Ga2Al2BAs5 in R3m, #160
functional: SevenNet-0 (machine-learned potential)
remark: without LO-TO splitting
highest phonon wavenumber at q = 0 (without LO–TO splitting): 526 cm⁻¹

CoPd3Ni in Cm, #8
functional: MACE-MPA-0 (machine-learned potential)
softest optical mode frequency at q = 0 (negative if unstable): 119.5 cm⁻¹